First-principles data

Pd2CoNiSb8 (P-1, #2) by r2SCAN meta-GGA -> mean distance from Co to its 6 nearest neighbours 2.554 Å
ZnCoTe2O6 (P21/c) by HSE06 hybrid DFT -> mean distance from Co to its 6 nearest neighbours 2.169 Å, mean distance from Zn to its 6 nearest neighbours 2.181 Å